Simulation summary

## amorphous Ta₂O₅ with 4.7 OH groups/nm², surface Ta atom (bonded to 5 O, and to N of the adsorbate; 3.7 Å below the adsorbate-free surface's top heavy atom) beside intact adsorbed pyridine, coverage 0.79 per nm²
r2SCAN ΔSCF on r2SCAN+rVV10 geometries results
remark: its lab check passed, but had no case like this; one small patch, and a learned potential made the glass; the surface is metastable, as it has a lower form; less sure for a transition metal in a compound
Ta 4f7/2 binding energy shift relative to the substrate peak: -0.28 eV
Ta 4f7/2 initial-state shift vs. the substrate line: -0.22 eV
final-state component of the Ta 4f7/2 CLS (referenced to the substrate line): -0.06 eV

## distorted form of the adsorbate-free c-TaN(100) surface, surface Ta atom (bonded to 5 N, and to C of the adsorbate; 0.4 Å below the adsorbate-free surface's top heavy atom; one of 2 alike) beside intact adsorbed W(CO)6, coverage 0.65 per nm²
PBEsol ΔSCF on r2SCAN+rVV10 geometries results
remark: its lab check passed, but had no case like this; the thin slab distorts; the surface is metastable, as it has a lower form; a lower magnetic state wasn't used; the slab is probably too thin, so it may be 0.4 eV off
Ta 4f7/2 binding energy shift relative to the substrate peak: -0.51 eV